With PBEsol ΔSCF on r2SCAN+rVV10 geometries, we obtain for an O atom (in C2H6GaO3; bonded to 2 O) of the adsorbed product of the step O-GaMe2* + O3 → O-GaMe(CH2-OOOH)* (earlier: GaMe3 binds at O-H and loses Me as CH4) on α-cristobalite SiO2(101) slab with single (Q3) silanols at a coverage of 4.9 nm⁻² (coverage 0.61 × 10¹⁴ cm⁻²) (remark: not checked against measurements; the product may have lower forms; less sure, as electrons probably drifted into a level that the hole pulls down) a core-level O 1s binding-energy shift (relative to O bonded to 2 O in gaseous O3) of -6.95 eV.

With rev-vdW-DF2, we obtain for the elementary step CH3CNC(CH3)NC(CH2)CH2* → CH2C(CH2)NC(CH3)NCCH2* + H* on the Ni-terminated (100) surface of δ-Ni2Si (axes b < a < c) a C-H distance in the transition state (breaking bond) of 1.54 Å, a magnitude of the transition state's imaginary frequency (rigid slab) of 938 cm-1, a net Bader charge on the adsorbate in the transition state of -1.24 e and a zero-point correction to the forward barrier of -0.16 eV.

Calculations on the reaction aniline → C6H6N* + H* (by C-H scission) on clean (0001) facet of Ru (1.01 nm² periodic slab model) with rev-vdW-DF2//r2SCAN+rVV10 (remark: r2SCAN+rVV10 missed its lab check on barriers) yield an activation barrier (from the adsorbed state) of 0.90 eV and a transition-state energy (relative to the separated reactants) of -2.13 eV.

With RPBE ΔSCF on r2SCAN+rVV10 geometries, we obtain for a Cl atom (bonded to 3 Mo of the surface; one of 2 alike) of reacted TiCl4 (split into Cl2Ti (on Mo) and 2 × Cl (on Mo)) on uncovered (110) face of molybdenum (coverage 0.89 × 10¹⁴ cm⁻²) (remark: its lab check passed, but had no case like this; other products may be lower) a core-level Cl 2p3/2 binding energy (from the Fermi level, calibrated to one measured line) of 199.49 eV.

Calculations on yttrium nickel borocarbide in I4/mmm, #139 (cell and coordinates from the r²SCAN meta-GGA) with LAK yield a ballistic conductance per area (across the (001) plane) of 0.676 ×10¹⁵ S/m², a ballistic conductance per area (across the (100) plane) of 0.749 ×10¹⁵ S/m², a ballistic conductance per area (across the (110) plane) of 0.802 ×10¹⁵ S/m², a ballistic conductance per area (across the (101) plane) of 0.754 ×10¹⁵ S/m² and a ballistic conductance per area (across the (111) plane) of 0.792 ×10¹⁵ S/m².

With ωB97M-V//ωB97X-D3(BJ), we obtain for the gas-phase dissociative electron attachment e⁻ + P(SiH3)2 → P(SiH3)⁻ + SiH3 (remark: not checked against measurements) a thermochemical threshold energy at 0 K of 1.30 eV.

Calculations on a Ga atom (bonded to 4 O; 3.44 Å from the defect) at an O vacancy holding two H (charge +2; as one H on metal and a hydroxyl; the missing O was bonded to 1 In, 1 Ga and 1 Zn; nearest metals Ga at 1.8 Å, In at 2.4 Å, Zn at 2.5 Å, Zn at 3.0 Å and Ga at 3.6 Å) in amorphous InGaZnO4 with DFT (r2SCAN) (remark: such values missed their lab check; a learned potential made the glass) yield a quadrupole coupling C_Q of ⁷¹Ga of -13.7 MHz and a field-gradient asymmetry η of 0.82.

Calculations on V_Si near the interface of a pseudomorphic Si0.75Ge0.25 epilayer on Si(001) (7.5 Å into Si from interface 1, 4-fold Si-coordinated site) with TASK (remark: one site in one model; the same calculation in HSE06 missed its lab check) yield a transition level above valence band of Si0.75Ge0.25 (0/-1) of 0.37 eV and a transition level above valence band of Si0.75Ge0.25 (-1/-2) of 0.43 eV.

With DFT (r2SCAN), we obtain for O on Se's site next to a vacancy of W in 2H-WSe2 in P63/mmc (2H polytype, at the measured lattice, charge -2, atom: W with 1 O at 1.95 Å and 5 Se at 2.49 to 2.57 Å, 2.0 Å from the defect) (remark: the ground state's spin is unsure) a Bader charge of W (ground state) of 1.47 e.

With rev-vdW-DF2, we obtain for the reaction Al(Cp)* → Al* + (Cp)* on Al/Sc-terminated Al3Sc(111) (remark: this method puts whole depositions too far uphill) a reaction energy (each species adsorbed separately) of -0.62 eV.

Calculations on a free-standing (010) film of 6 cation layers cut from monoclinic (P21/c) ZrO2 (at +1.5% biaxial strain, bare) with HSE06 on r2SCAN+rVV10 geometries (remark: not checked against measurements; the k-mesh can miss a band edge) yield an ionisation energy (mean of both faces) of 8.79 eV, an electron affinity (mean of both faces) of 3.73 eV and a theoretical band gap (counting any surface states) of 5.06 eV.

With B2GP-PLYP-D3(BJ)//ωB97X-D3(BJ), we obtain for the gas-phase ion-pair formation e⁻ + GaMe2(vinyl) → GaMe(vinyl)⁺ + CH3⁻ + e⁻ (remark: not checked against measurements) a thermochemical threshold energy at 0 K of 9.18 eV.

With r2SCAN+rVV10, we obtain for polar orthorhombic (Pca21) Hf0.5Zr0.5O2 (clamped to the polar phase's (111) plane at -2% biaxial strain, in its own lowest orientation, one quasi-random Hf16Zr16O64 cell) a volume per cation site of 32.73 Å³ and a mean in-plane stress (positive if tensile) of -8.7 GPa.

With transition-state theory on r2SCAN+rVV10, we obtain for tricarbonyl(1,3-cyclohexadiene)ruthenium adsorbed on amorphous Al2O3 surface bearing 7.2 OH groups per nm² (1.11 nm² periodic slab model) (remark: not checked against measurements; one patch of a glass that a learned potential made; the slab has a lower form) a Arrhenius activation energy of molecular desorption (250 °C) of 0.83 eV, a log10 of the prefactor of molecular desorption in s⁻¹ (250 °C) of 18.4, a log10 of the rate constant of molecular desorption in s⁻¹ (150 °C) of 8.4, a log10 of the rate constant of molecular desorption in s⁻¹ (250 °C) of 10.3, a log10 of the rate constant of molecular desorption in s⁻¹ (350 °C) of 11.6 and a log10 of the rate constant of molecular desorption in s⁻¹ (450 °C) of 12.5.

Calculations on the gas-phase ion-pair formation e⁻ + GaF2Br → GaF2⁺ + Br⁻ + e⁻ with ωB97M-V//ωB97X-D3(BJ) (remark: not checked against measurements) yield a thermochemical threshold energy at 0 K of 9.49 eV.

Calculations on interstitial Ca in diamond cubic Si in Fd-3m (in its lowest form at each charge) with hybrid DFT (HSE06) (remark: the spin is unsure) yield a transition level above valence band (+1/0) of 1.13 eV, a pressure coefficient of the transition level's height above the valence band (+1/0) of -18 meV/GPa and a pressure coefficient of the transition level's depth below the conduction band (+1/0) of 0 meV/GPa.

With HSE06 on r2SCAN+rVV10 geometries, we obtain for a Pca2_1 Hf0.5Zr0.5O2 (001) slab in vacuum (2 cation layers) ([001] polar axis, Hf and Zr on alternating atomic planes, coverage per 26 Å² of 1 OH⁻ (positive face) and 1 H⁺ (negative face)) (remark: not checked against measurements; it may have no barrier to the lower form; sensitive to the arrangement of H; only metastable; the k-mesh can miss a band edge) an ionisation energy (polarization's positive face) of 7.50 eV, an ionisation energy (polarization's negative face) of 7.13 eV, an electron affinity (polarization's positive face) of 2.37 eV, an electron affinity (polarization's negative face) of 2.00 eV and a theoretical band gap (counting any surface states) of 5.14 eV.

With harmonic transition-state theory on optB88-vdW//rev-vdW-DF2, we obtain for (CH3)3CNH2_ads → (CH3)3CNH_ads + H_ads on silicon-terminated tetragonal MoSi2(112) (remark: the same calculation in rev-vdW-DF2 missed its lab check on barriers) a log10 of the forward rate constant in s⁻¹ (200 °C) of 4.3, a log10 of the forward rate constant in s⁻¹ (300 °C) of 5.8, a log10 of the forward rate constant in s⁻¹ (400 °C) of 6.9, a log10 of the backward rate constant in s⁻¹ (300 °C, per site at unit coverages) of 0.5 and a log10 of the reaction probability per collision from the gas (300 °C) of -0.2.

With RPBE-D3//r2SCAN+rVV10, we obtain for atomic O adsorbed on fluorinated bixbyite In2O3(111), with 10.1 F per nm² (coverage 0.56 per nm²) (remark: not checked against measurements; one of several forms of this termination; a bond of the surface opens) an adsorption energy (negative if bound) of -1.60 eV and an adsorption energy (against half a free O2 molecule) of 1.30 eV.

With r2SCAN+rVV10, we obtain for AlN(10-10) (initially clean) + 3.2 HF(ads) per nm² (in-plane supercell area: 0.93 nm2) a number of broken back bonds in the cell of 0.0.

Calculations on a pair of neutral Cr and Lu atoms in vacuum (pair energy minus the sum of the isolated-atom energies, lowest state found) with scalar-relativistic r2SCAN (remark: not checked against measurements) yield an interaction energy (1.3 Å apart) of 26.96 eV, an interaction energy (1.4 Å apart) of 16.26 eV, an interaction energy (1.5 Å apart) of 9.795 eV, an interaction energy (1.6 Å apart) of 5.584 eV, an interaction energy (1.8 Å apart) of 1.680 eV and an interaction energy (2 Å apart) of 0.392 eV.

Calculations on the gas-phase reaction Ti(CH3CH(CH3)O)4 → Ti(CH3CH(CH3)O)3(CH3) + CH3CHO with PBE0-D3(BJ) (remark: not checked against measurements) yield a reaction enthalpy at 298 K of 196.0 kJ/mol and a reaction entropy at 298 K and 1 bar of 185 J/(mol K).

Calculations on gaseous Ta(OMe)5 (name: pentamethoxotantalum) with binary-encounter-Bethe (BEB) theory on Hartree-Fock orbitals with an ωB97M-V threshold (remark: not checked against measurements; Hartree-Fock's electronic state may differ from DFT's) yield a total electron-impact ionization cross section at 70 eV of 24.9 Å², a total electron-impact ionization cross section at 100 eV of 25.1 Å², a total electron-impact ionization cross section at 200 eV of 20.9 Å², a total electron-impact ionization cross section at 500 eV of 12.8 Å² and a total electron-impact ionization cross section at 1000 eV of 7.85 Å².

Calculations on a Cr-for-Ga substitution in ZB gallium arsenide with hybrid DFT (HSE06) (remark: a charge may not be stable; this method missed its lab check) yield a highest stable charge of 1 e.

With a collision-limit estimate on PBE0-D3(BJ), we obtain for the gas-phase reaction GaHMe2 → GaMe2 + H (remark: not checked against measurements) a log10 of an upper bound on the high-pressure rate constant in s⁻¹ (200 °C) of -19.1, a log10 of an upper bound on the high-pressure rate constant in s⁻¹ (300 °C) of -12.8 and a log10 of an upper bound on the high-pressure rate constant in s⁻¹ (400 °C) of -8.4.

Calculations on tantalum nickel sulfide in Cmcm, #63 (structure optimized with r2SCAN, axes chosen so that c > b > a) with DFT (r2SCAN) (remark: without dispersion, so weakly bound layers or chains may lie too far apart; its Fermi surface is small, so slight doping could change this greatly; it has a gap, or nearly one, in some functional, so may be no metal) yield a ballistic conductance per area (across the (111) plane) of 0.0352 ×10¹⁵ S/m².

With r2SCAN-D4//ωB97X-D3(BJ), we obtain for gaseous MoCpCl2 (name: dichloro(cyclopentadienyl)molybdenum) (remark: the doublet is spin-contaminated, so the true gap may differ much) an electronic energy of the doublet relative to the quartet of 0.22 eV.

With PBE0-D3(BJ)/SMD//B3LYP-D4 with no outer waters, we obtain for [Co(H2O)6]³⁺(aq) + C2H8N2(aq) ⇌ [Co(C2H8N2)(H2O)4]³⁺(aq) + 2 H2O (ligand, in any protonation state: ethylenediamine) (remark: the same calculation in ωB97M-V/SMD missed its lab check; the method's mean absolute error on like measurements is 8.8 log units) a log10 of the binding constant at 25 °C of 30.4.

With DFT (r2SCAN), we obtain for Ag at the Σ11 (113)[1-10] symmetric tilt grain boundary of fcc Ir (solute at the Ir site with the most free volume, 1 atom per 0.86 nm²) (remark: this method missed its lab check) a segregation energy from a substitutional site in bulk Ir (negative if bound) of -0.44 eV.

With r2SCAN+rVV10, we obtain for wurtzite AlN with 25% Zn and 25% Hf on the cation sublattice (zero stress, one Al24Zn12Hf12N48 special quasirandom structure (SQS)) a static permittivity perpendicular to c (at fixed strain) of 10.31 and a static permittivity along c (at fixed strain) of 16.75.

Calculations on TiH(CH3)Cl2(a) + H(a) → Ti(CH3)Cl2(a) + H2(a) on Al3Ti(110) (Al-terminated) with harmonic transition-state theory on rev-vdW-DF2 (remark: this method missed its lab check on barriers; the saddle is only one stage's, and another may be higher; DFT didn't follow the whole path) yield a log10 of the forward rate constant in s⁻¹ (200 °C, per site at unit coverages) of 3.5, a log10 of the forward rate constant in s⁻¹ (300 °C, per site at unit coverages) of 5.2, a log10 of the forward rate constant in s⁻¹ (400 °C, per site at unit coverages) of 6.5 and a log10 of the backward rate constant in s⁻¹ (300 °C, per site at unit coverages) of 6.8.

With a collision-limit estimate on CCSD(T)//PBE0-D3(BJ), we obtain for the gas-phase reaction B(NEtMe)3 → B(NEtMe)2 + NEtMe (remark: not checked against measurements) a log10 of an upper bound on the high-pressure rate constant in s⁻¹ (200 °C) of -28.6, a log10 of an upper bound on the high-pressure rate constant in s⁻¹ (300 °C) of -19.9 and a log10 of an upper bound on the high-pressure rate constant in s⁻¹ (400 °C) of -13.8.